Crystal, Space group, Case, Functional, Remark, Result, experiment
CsYSeTe, R3m, -, optB88-vdW, -, V/N 36 Å³/atom, -
Ta3Rh, Fm-3m, -, HSEsol, -, lowest zone-center optical phonon frequency (negative if imaginary) 158.0 1/cm, -
cubic MgMoRuIr, F-43m, -, PBEsol, -, calculated E_gap 0.0 eV, -
rhombohedral NbTa₂C₂, R-3m, keeping the NbV₂C₂ lattice, HSE06, without LO-TO splitting, top zone-centre optical mode 808 1/cm, -
BaFe2C2, I4/mmm, +1.5% biaxial strain in the (001) plane, PBEsol, -, calculated E_gap 0.0 eV, -
CdLa3O, Pm-3m, +2% uniaxial strain along [110], AM05, -, V/N 25 Å³/atom, -
monoclinic Sr₆S₅Se, C2/m, -, HSE06, -, calculated E_gap 3.4 eV, -
tetragonal InGa₄PSb₄, I-4, keeping the InAl₄PSb₄ lattice, HSE06, -, calculated min. direct gap 0.799 eV, -
orthorhombic Cr₂Mn, Cmcm, -, mBEEF, -, calculated E_gap 0.0 eV, -
orthorhombic SiC, Imm2, (010) in-plane biaxial strain of +1.5%, Tersoff (force field), doubtful: it relaxed to a cell whose proportions differ from the given one's by over 8%, E_strain 7.387 meV atom⁻¹; mean in-plane stress σ_∥ (positive = tensile) 7.482 GPa, -
LaRh2Pt3, Cmmm, -, HSEsol, -, V/N 17 Å³/atom, -
cubic Pd₃In, Pm-3m, -, r2SCAN, -, V/N 16 Å³/atom, -
tetragonal NbAl₃, P4/mmm, -, LDA, -, average DOS within approximately ±0.2 eV of the Fermi level 0.439 states/eV per atom; mean Fermi velocity ⟨v_F⟩ 5.756 10⁵ m/s, -
hexagonal ZrTiOSe, P-6m2, -, BEEF-vdW, -, V/N 15 Å³/atom, -
orthorhombic InBiO₄, Cmmm, -, PET-OMAD-S (machine-learned potential), -, V/N 13 Å³/atom, -
monoclinic Ba₂Bi₂O₂Te₂S, C2/m, -, PBEsol, doubtful, average ε_∞ 10.66; static refractive index n(0) averaged over directions 3.266, -
orthorhombic Ti₃Cu₂NiGaAl₂, Amm2, -, r2SCAN+rVV10, -, calculated E_gap 0.0 eV, -
monoclinic RbK₂TlBr₄, P2/m, (001) in-plane biaxial strain of +1.2%, PBEsol, -, lowest zone-center optical phonon frequency (negative if imaginary) 29.89 1/cm; average ε_∞ 3.073; static refractive index n(0) averaged over directions 1.753, -
cubic W₆PtGa, Pm-3, -, PBEsol, -, lowest zone-center optical phonon frequency (negative if imaginary) 103.6 1/cm; total EPC strength λ 0.327; electronic mean free path ℓ at room temperature 5.919 nm, -
cubic CdS, F-43m, -, PBEsol, doubtful, average ε_∞ 6.422; static refractive index n(0) averaged over directions 2.534, "electronic permittivity = 5.27 (zincblende), refractive index = 2.5 (hawleyite, at 589 nm)"
tetragonal V₂Ru₃In, P4/mmm, -, r2SCAN+rVV10, -, average DOS within approximately ±0.2 eV of the Fermi level 0.988 states/eV per atom, -
alpha-N, Pa-3, at 4.5 GPa, rev-vdW-DF2, doubtful: the result may have an error that comes from the set-up or the analysis, lowest zone-center optical phonon frequency (negative if imaginary) -91.61 1/cm, -
VN, P-62m, -, SevenNet-0 (machine-learned potential), -, formation energy per atom -0.9 eV/atom, VN (Fm-3m): formation enthalpy = -217.5 kJ/mol (298 K)
chalcopyrite Ga₀.₅Al₀.₅P, -, -, r2SCAN, -, D_calc 3.233 g/cc; mean nearest-neighbor separation 2.365 Å; unit cell dimension a 5.461 Å; c 10.93 Å; min. NN distance for Ga 2.365 Å, -